[r2SCAN+rVV10] vacuum-separated HfO2 (001) slab containing 6 cation layers and constructed from the monoclinic structure (space group P21/c), O adatoms bound as peroxide, 1 per 26 Å² on each surface (remark: not checked against measurements; rough): energy of a triplet state above the singlet = 3.3 eV